Computed values

Crystal & Space group & System & Method & Remark & CBM depth below vacuum [eV] \\
\hline
UPb2TeO8 & P21/c & (001) surface, 7.9 Å film & DFT-PBEsol & - & 4.12 \\
cesium calcium bromide & Cmcm & (100) face, 6.4-Å-thick slab & DFT (r2SCAN) & - & 1.24 \\
CaSnTeO6 & P312 & (11-20) surface, 5.3 Å film & DFT-PBEsol & - & 5.52 \\
InGaP$_2$ & Cm & (010) face, 4.0-Å-thick slab & r²SCAN+SOC & - & 3.58 \\
Na$_4$GaI$_5$ & C2/m & (100) face, 6.6-Å-thick slab & DFT (LDA) & - & 2.84 \\
InAl$_2$NAs$_2$ & - & thin (11$\bar{2}$0)-oriented layer, thickness ≈ 8 Å, indices referred to the ordered cell, Sb substituted for the outermost As & DFT-PBEsol & - & 4.21 \\
In2Al3P3Sb2 & R3m & (11-20) surface, 8.3 Å film & DFT (LDA) & - & 4.23 \\
W$_2$SnS$_5$Te & Cm & ultrathin sheet, N = 2 layers & r²SCAN+rVV10 & doubtful & 5.52 \\